As₂S₂Se [Immm, #71] / PET-OMat-S (machine-learned potential) (remark: without LO-TO splitting) / top zone-centre optical mode 269 cm^-1